According to r²SCAN, the (100) surface of Al2NP (P-4m2) (12.4 Å film) has a mean nearest-neighbor separation of 2.039 Å, a distance between the top and bottom atomic planes of the slab of 11.36 Å and a closest atom–atom distance of 1.870 Å.

According to PBEsol, a (100) slab of Cu2SrSb2 (P4/nmm, no. 129) (9.0 Å film) has a mean nearest-neighbor separation of 2.706 Å, a distance between the top and bottom atomic planes of the slab of 7.168 Å and a closest atom–atom distance of 2.538 Å.

At the PBE level, a (111) slab of fcc Ru (6.6 Å film) shows a mean nearest-neighbor separation of 2.627 Å, a distance between the top and bottom atomic planes of the slab of 4.235 Å and a closest atom–atom distance of 2.627 Å.

According to PBE, a (110) slab of B2 AlNi (6.1 Å film) has a mean nearest-neighbor separation of 2.463 Å, a distance between the top and bottom atomic planes of the slab of 4.276 Å and a closest atom–atom distance of 2.416 Å.